Crystal & Space group & Case & Theory & Remark & Work function [eV] \\
\hline
Nb-Co-Al compound NbCoAl & Pnma, #62 & (010) surface plane, film thickness 7.7 Å & MS0 & - & 4.59 \\
Cs3NaTe4 & Immm & (010) surface, 16.1 Å film & PBEsol+D3 & - & 3.10 \\
CaAuGa & C2/m & (110) surface, 7.8 Å film & HSEsol & - & 4.34 \\
Pt-Cu compound Pt3Cu2 & P4/m, #83 & (110) surface plane, film thickness 17.2 Å & PBEsol & - & 5.01 \\
Mg-Y-Al compound MgYAl4 & Immm, #71 & (100) surface plane, film thickness 8.9 Å & PBEsol & - & 4.08 \\
Cr-Rh compound CrRh8 & - & (100)-oriented film, ~8 Å slab cut parallel to {110} of the cubic parent structure, with Au occupying the outermost Rh sites & LDA & - & 5.45 \\
calcium tin phosphide Ca4SnP & P4/mmm, #123 & (101) surface plane, film thickness 4.1 Å & HISS+SOC & - & 2.26 \\
hafnium gold nitride HfAuN & Pmmn, #59 & (010) surface plane, film thickness 10.1 Å & r2SCAN+SOC & - & 4.01 \\
Ge1 S2 Sc3 & Immm, #71 & (001) surface plane, film thickness 16.7 Å & r2SCAN+SOC & - & 2.62 \\
magnesium molybdenum silicide MgMo2Si2 & P4/mbm, #127 & (100) surface plane, film thickness 9.9 Å & r2SCAN & - & 4.28 \\
calcium palladium nickel phosphide CaPdNiP2 & I-4m2, #119 & (100) surface plane, film thickness 4.0 Å & PBEsol & - & 3.81 \\
Ta5W6Mo & Immm & (001) surface, 6.8 Å film & r2SCAN & - & 4.83 \\
Pt-Ni compound Pt8Ni & I4/mmm, #139 & (100) surface plane, film thickness 4.1 Å & PBEsol+SOC & doubtful & 5.30 \\
Sn3Ge4C & P3m1 & (11-20) surface, 8.1 Å film & r2SCAN+rVV10 & - & 4.68 \\
Nb2WMo & Fm-3m & (110) surface, 4.5 Å film & PBEsol & - & 4.51 \\
magnesium indium arsenide MgIn2As2 & P63/mmc, #194 & (0001) surface plane, film thickness 8.6 Å & HSE06 & - & 3.97 \\
Y-Ru-Ni compound Y5Ru4Ni & P4/mmm, #123 & (101) surface plane, film thickness 13.2 Å & r2SCAN & - & 3.19 \\
Sc-Ti-Ir compound ScTiIr & Pnma, #62 & (010) surface plane, film thickness 8.6 Å & PBEsol & - & 3.95 \\
Nb-W-Mo compound Nb4W3Mo4 & - & (110)-oriented film, ~9 Å thick, indexed on the ordered crystal's axes & HSEsol & - & 4.34 \\
Pt-Pd-Au compound PtPd6Au2 & C2/m, #12 & (001) surface plane, film thickness 15.8 Å & HSE06 & - & 5.17 \\
Au-Ag-In compound Au5Ag2In3 & C2/c, #15 & (001) surface plane, film thickness 7.7 Å & r2SCAN & - & 4.45 \\
Zr6C3N2 & C2/m & (110) surface, 4.7 Å film & HSE06 & - & 2.88 \\
V-Mo compound V10Mo & C2/m, #12 & (001) surface plane, film thickness 16.8 Å & HSE06 & - & 3.88 \\
Hf-Mn-Fe compound Hf4MnFe3 & P4/mmm, #123 & (110) surface plane, film thickness 6.6 Å & r2SCAN & doubtful & 4.45 \\
BaCaFeN2 & C2/m & (010) surface, 4.9 Å film & r2SCAN & not the ground state & 2.60 \\
Pd-Ag-Sn compound PdAgSn2 & - & (11-20)-oriented film, thickness ~10 Å, Ga replacing the outermost Sn atoms & optB88-vdW & - & 4.43 \\
Mo-Ru compound MoRu2 & P63/mmc, #194 & (0001) surface plane, film thickness 19.6 Å & LDA & - & 4.99 \\
VPtSe4 & - & sheet & LDA & doubtful & 4.92 \\
TiZrTaSe6 & - & sheet & HSE06 & - & 5.09 \\
nickel zinc nitride Ni6Zn2N & Fm-3m, #225 & (111) surface plane, film thickness 4.2 Å & r2SCAN & - & 5.26 \\
Nb-Co-In compound Nb2Co2In & P4/mbm, #127 & (100) surface plane, film thickness 14.0 Å & r2SCAN+rVV10 & - & 4.23 \\
MnAl4 & - & (110) film, about 9 Å thick ({210} on the underlying cubic axes) & PBEsol & - & 4.13 \\